{"compound": "non-crystalline InGaZnO4 formed by cooling at 3 kelvin per picosecond", "system": "Zn atom (bonded to 5 O; 2.42 Å from the defect) at interstitial H (charge +1; as a hydroxyl; nearest metals Zn at 2.3 Å, Ga at 2.4 Å, Zn at 2.4 Å, In at 2.6 Å and Zn at 2.7 Å)", "method": "DFT (r2SCAN)", "remark": "such values missed their lab check; a learned potential made the glass", "⁶⁷Zn quadrupole coupling C_Q (eQV_zz/h) [MHz]": -28.0, "η (EFG)": 0.24}
{"compound": "α-cristobalite SiO2(101) with 4.9 single silanols per nm²", "system": "band of the antisymmetric C-H stretch of CH3 bonded to O (6 modes per cell) at the reacting site after the step O-H* + Hf(OMe)4 → O-Hf(OMe)3* + MeOH, 1.6 nm² cell", "method": "r2SCAN+rVV10", "remark": "the product may have lower forms", "⟨d⟩ of the stretching bonds [Å]": 1.095, "bond-projected interatomic force constant in Cartesian coordinates [eV/Å²]": 29.1}